Task: estimate the PBE+D3(BJ) result for Cs4SnPbCl12 (cesium tin lead chloride) (space group P4/mmm) (remark: doubtful: it includes the strain energy of another functional's geometry).
Answer: enthalpy of mixing ΔH_mix from the Fm-3m end members Cs2PbCl6 and Cs2SnCl6 -0.027 meV atom⁻¹